Task: estimate the DFT (r2SCAN) result for Mn2Co2GeSi (P4mm).
Answer: formation energy from the elements -0.28 eV per atom

Task: estimate the DFT (r2SCAN) result for Co9Ga8Sn2 (P4/mmm) (remark: the magnetic order is undecided).
Answer: net spin moment 0.04 Bohr magnetons per atom

Task: estimate the r²SCAN+U result for monoclinic Ga2InFe2LiO8 (No. 10).
Answer: volume per atom 11.4 Å³ per atom

Task: estimate the hybrid DFT (HSE06) result for monoclinic Al4Ge3O12 (No. 12).
Answer: electron complexity factor (HSE06) 1, HSE06 conduction-band effective mass in the light-mass direction 0.30 mₑ, maximum eigenvalue of the electron effective mass tensor at the HSE06 level 0.47 mₑ, smallest HSE06 direct gap between the first and second conduction bands near the band edge 2.04 eV, assured Fermi surface complexity factor for electrons from HSE06 1 and assured electron density-of-states effective mass (HSE06) 0.37 mₑ

Task: estimate the hybrid DFT (HSE06) result for monoclinic BiCs5O4 (No. 12).
Answer: computed bandgap energy 2.14 eV

Q: What does hybrid DFT (HSE06) give for monoclinic ordered Cs1.5K1.5Ba2TaO6 (No. 12)?
A: The computed smallest direct gap is 4.14 eV.

Task: estimate the r²SCAN+rVV10 result for tetragonal Ga3Be2Cu3Te8 (No. 81).
Answer: formation energy from the elements -0.34 eV per atom

Q: What does the study of doping limits (r²SCAN, against HSE06's band edges) give for orthorhombic Ti3Y2O9 (No. 62)?
A: The n-type Fermi-level pinning position below the conduction band edge is 0.06 eV and the p-type pinning energy relative to the VBM is 2.49 eV.

Task: estimate the r²SCAN+rVV10 result for a (101)-oriented surface of tetragonal BiBa2 (No. 139).
Answer: workfunction 2.27 eV

Q: What does DFT (r2SCAN) give for the neutral O vacancy in cubic Zr2Hf2AcRa3O12 (No. 224) (O-rich regime)?
A: The E_f is 7.02 eV.

Task: estimate the DFT (r2SCAN) result for trigonal Au3KS2 (No. 164).
Answer: formation energy from the elements -0.49 eV per atom

Q: What does DFT (r2SCAN) give for orthorhombic Au2Ta (No. 63)?
A: The elastic shear modulus is 67 GPa and the elastic modulus (E) is 180 GPa.

Task: estimate the DFT (r2SCAN) result for tetragonal ReNb4 (No. 87).
Answer: net spin moment 0.00 Bohr magnetons per atom

Task: estimate the r²SCAN+rVV10 result for the neutral Sb vacancy in trigonal Bi2SbSe3 (No. 164) (Sb-rich regime).
Answer: E_f 2.10 eV

Task: estimate the r²SCAN+rVV10 result for orthorhombic Nb6I13F (No. 20).
Answer: volume per atom 34.5 Å³ per atom

Task: estimate the r²SCAN+rVV10 result for tetragonal Nb3HfSe2 (No. 99).
Answer: mass per unit volume 8.70 g/cm³, energy relative to competing phases 12 meV per atom, crystal binding energy relative to isolated atoms 6.17 eV per atom and density of states at the Fermi level 0.41 per eV per atom

Q: What does hybrid DFT (HSE06) give for triclinic Li2Cs2SiO4 (No. 2)?
A: The computed bandgap energy is 5.54 eV.

Task: estimate the DFT (r2SCAN) result for the (21-37) surface of ScTi2Mo2Tc2 (R-3m).
Answer: workfunction 3.68 eV

Q: What does DFT (r2SCAN) give for rhombohedral NiCuO2 (No. 166)?
A: The maximum local moment m_max is 1.08 Bohr magnetons, the saturation magnetisation μ_0M_s is 0.28 T, the absolute DOS spin polarization at EF is 100 % and the energy advantage of parallel spin alignment over the best alternative arrangement is 26 meV per magnetic atom.

Q: What does DFT (r2SCAN) give for orthorhombic BaNaBP2 (No. 69)?
A: The formation energy from the elements is -0.65 eV per atom.

Q: What does r²SCAN+rVV10 give for tetragonal B2AsP (No. 122)?
A: The net spin moment is 0.00 Bohr magnetons per atom.

Task: estimate the r²SCAN+rVV10 result for monoclinic Ga9Cs7S16 (No. 3).
Answer: volume per atom 29.7 Å³ per atom

Q: What does r²SCAN+rVV10 give for rhombohedral Ba3SiO (No. 148)?
A: The volume per atom is 33.0 Å³ per atom.

Q: What does r²SCAN+rVV10 give for orthorhombic Ga5Y4Sr (No. 63) (remark: the magnetic order is undecided)?
A: The maximum local moment m_max is 0.10 Bohr magnetons, the saturation magnetisation μ_0M_s is 0.03 T and the absolute DOS spin polarization at EF is 28 %.

Task: estimate the r²SCAN+rVV10 result for tetragonal TiY2NaO5Cl (No. 129).
Answer: bulk modulus B 99 GPa

Q: What does DFT-PBEsol give for Pd5Hg2Ge (P4/mmm)?
A: The elastic shear modulus is 42 GPa and the elastic modulus (E) is 116 GPa.

Task: estimate the r²SCAN+rVV10 result for orthorhombic AgNa2Sb (No. 63).
Answer: net spin moment 0.00 Bohr magnetons per atom

Task: estimate the DFT-PBEsol result for a (203)-oriented surface of orthorhombic Sc11ZnN12 (No. 65).
Answer: surface energy 1.26 J m⁻²

Q: What does the study of doping limits (r²SCAN, against HSE06's band edges) give for tetragonal CuBaSF (No. 129)?
A: The n-type Fermi-level pinning position below the conduction band edge is 1.86 eV.

Task: estimate the DFT (r2SCAN) result for Fe3CoAs8 (P2/m).
Answer: elastic shear modulus 112 GPa and elastic modulus (E) 261 GPa

Q: What does DFT (r2SCAN) give for orthorhombic ScLaS3 (No. 62)?
A: The volume per atom is 22.9 Å³ per atom.

Task: estimate the DFT (r2SCAN) result for Cs4Mn15S21 (C2/m) (elements: metals).
Answer: energy cost of the most favourable interchange of two atoms of different species 1.20 eV